First-principles data

formula; system; method; remark; Ga 2p core-level binding energy shift relative to the Ga average in the defect-free film [eV]
underdense amorphous InGaZnO4 of density 5.53 g/cm³; "Ga atom (neighbours O at 1.85, 1.88 and 1.88 Å; H at 1.55 Å; nearest metal Zn at 3.09 Å; 1.55 Å from the defect) at an O vacancy holding one H (charge -1; as H on metal; the missing O was bonded to 1 Ga and 2 Zn; nearest metals Ga at 1.6 Å, Zn at 2.4 Å, Zn at 2.8 Å, Zn at 3.3 Å and Ga at 3.3 Å)"; r2SCAN ΔSCF; "not checked against measurements; a learned potential made the glass; metals trap two of the electrons, and in HSE06 such forms are almost never as stable as charge +1; without the cell's charged background, about 0.2 eV higher per unit of positive charge"; 0.13